First-principles data

At the r²SCAN level, tetragonal (P42/nmc) Hf0.5Zr0.5O2 with uncompensated vacancies on 1.56% of the O sites (clamped to the polar phase's (001) plane at -2% biaxial strain, in its own lowest orientation, one quasi-random Hf16Zr16O63 cell) (remark: not checked against measurements) shows a mean optical permittivity of 5.09.
According to optB88-vdW//rev-vdW-DF2, HMe-amd adsorbed on Al/Ni-terminated NiAl(110) (HMe-amd: N,N'-dimethylacetamidine) (remark: the same calculation in rev-vdW-DF2 missed its lab check) has an adsorption energy (negative if bound) of -1.37 eV and a formation energy (against CH4(g), NH3(g) and H2(g)) of 3.12 eV.
According to transition-state theory on r²SCAN+rVV10, TiCl4 adsorbed on SiOCH, modeled as methylated amorphous SiO2 with 2.8 Si-CH3 and 1.4 OH per nm² (supercell area 1.45 nm², p_gas = 10 Pa) (remark: not checked against measurements; one patch of a glass that a learned potential made; the slab may have a lower form) has a log10 of the equilibrium fractional coverage by the intact molecule, ignoring reactions (250 °C) of -8.0.
According to HSE06 on r²SCAN+rVV10 geometries, Pca2₁ Hf0.5Zr0.5O2 with Y on 12.5% and Ta on 12.5% of the cation sites (cell relaxed to zero stress, single Hf12Zr12Y4Ta4O64 SQS, lowest-energy polarization inversion path found with no imposed uniformity, 32 f.u.) has a calculated band gap (at the transition state) of 5.48 eV.
According to PW6B95-D3(BJ)//ωB97X-D3(BJ), the gas-phase ligand exchange MoO2Br2 + Al(CH3)2Cl → MoO2BrCl + Al(CH3)2Br (remark: not checked against measurements) has a reaction enthalpy at 298 K of 6.7 kJ/mol.
At the PBEsol on rescaled r²SCAN geometries level, a free-standing 0.76 nm thick (100) film of Rh (Fm-3m) (4 atomic layers, with 6.9 O atoms/nm² adsorbed in an ordered layer on the top face) (remark: this method missed its lab check on elements' work functions) shows a work function (mean of the top and bottom faces) of 5.36 eV.
According to rev-vdW-DF2//r²SCAN+rVV10, the reaction [C4H10O3P]* + Ru(tmm)(CO)3 → [C4H10O3P]Ru(tmm)(CO)2* + CO (Ru(tmm)(CO)3 = tricarbonyl(trimethylenemethane)ruthenium) at a full inhibitor layer of butylphosphonic acid (bound by BuPO3H2 → PC4H10O3* + H*; 3.8 per nm²), less one molecule per cell, on bare TiSi2 (C54) (001) (supercell area of 1.57 nm²) (remark: not checked against measurements; an unconfirmed saddle; the slab has a lower form) has a transition-state energy (relative to the separated reactants) of 1.18 eV and an activation barrier (from the adsorbed state) of 1.83 eV.
According to r²SCAN+rVV10, a substrate-free ZrO2 film with a thickness of 8 cation layers, cut parallel to the (101) plane of the polar Pca21 crystal (1 by 2 cell, polar axis c, positive face gains 3 F⁻ and negative face has as many O swapped out for F per 74 Å² cell) (remark: not checked against measurements) has an effective coordination number in cation layer 7 (counted from the polarization's positive face) of 6.5 and an effective coordination number in cation layer 8 (counted from the polarization's positive face) of 5.0.
At the HISS level, an O vacancy holding two H in amorphous Ga-Zn oxide (Ga:Zn = 1:1) (8 sampled sites that can trap electrons, Fermi level at the conduction band minimum) (remark: a learned potential made the glass; not checked against measurements) shows a share of sites whose stable charge is 0 of 88 % and a share of sites whose stable charge is +2 of 12 %.
At the PBE0-D3(BJ)//ωB97X-D3(BJ) level, the product complex of the gas-phase silylation Co(acac)2 + SiH4 → Co(SiH3)(acac) + Hacac (quartet; Hacac: acetylacetone (enol), acac: acetylacetonate) (remark: not checked against measurements) shows an enthalpy at 298 K relative to the separated reactants of 79.5 kJ/mol.
At the LAK on r²SCAN geometries level, an O atom (neighbours Ga at 1.85 Å (which has 4 O), Ga at 1.86 Å (5 O), Ga at 2.11 Å (6 O); 2.23 Å from the defect) at an O vacancy (charge +1; the missing O was bonded to 4 Ga; nearest metals Ga at 1.7 Å, Ga at 2.1 Å, Ga at 2.2 Å, Ga at 2.3 Å and Ga at 3.3 Å) in amorphous Ga2O3 (remark: a learned potential made the glass; this form is never the stable one in HSE06) shows a net s spin on the atom (in its PAW sphere) of 0.008 electrons and a net p spin on the atom (in its PAW sphere) of 0.060 electrons.
At the r²SCAN+rVV10 on rev-vdW-DF2 geometries level, an ordered monolayer of the carboxylic acid C12H24O2 (R-COOH → RCOO* + ½ H2, R = undecyl) on bare Mo(110) (4.09 molecules per nm², 2 per cell) (remark: not checked against measurements) shows a work function of the uncoated surface of 4.77 eV.
According to r²SCAN, the polar Pca2₁ phase of Hf0.5Zr0.5O2 with 6.25 cat.% Si (uniform cation-plane-crossing switching path through Pbcm (oxygen crosses), (001) film, ε_biax = -3%, one quasirandom Hf15Zr15Si2O64 cell) (remark: the same calculation in r2SCAN+rVV10 missed its lab check; real films switch at far lower fields) has an intrinsic coercive field from the path's steepest slope (forward) of 25.2 MV/cm and an intrinsic coercive field from the path's steepest slope (backward) of 21.6 MV/cm.
According to rev-vdW-DF2, Al(CH3)3 adsorbed at the Al-terminated γ-TiAl(110) surface (remark: some starts fell apart, so it may be short-lived) has a zero-point energy change on adsorption of 0.02 eV, a net Bader charge on the adsorbate of -0.82 e, a work function change on adsorption (one adsorbate per 1.37 nm²) of -0.17 eV and a highest harmonic wavenumber of the adsorbate of 3011 cm-1.
According to PBE0-D3(BJ), the gas-phase reaction Ru(EtCp)(dmpd) → Ru(EtCp) + dmpd (dmpd: 2,4-dimethylpentadienyl) has a shortest Ru-C distance to the leaving ligand in the reactant of 2.143 Å, a longest Ru-C distance to the leaving ligand in the reactant of 2.165 Å, a total Wiberg-Mayer bond order to the leaving ligand of 2.08, a Bader charge on the leaving ligand in the reactant of -0.40 e and an electronic dissociation energy to unrelaxed fragments of 661 kJ/mol.
According to HSE, a dangling bond on an In atom bonded to two As and one O, close to the interface of In-terminated InAs(001) with HfO2 (0.3 Å into the InAs from interface 1, the upper cation-terminated (001) face of InAs against HfO2, total charge +1, reaction: In-H + H in a bond of the channel → bare In + H2) (remark: one path at one site in one model; the bonds that change differ from those named; not checked against measurements) has a forward barrier of 0.79 eV, a reverse barrier of 0.91 eV and a reaction energy (final less initial state) of -0.11 eV.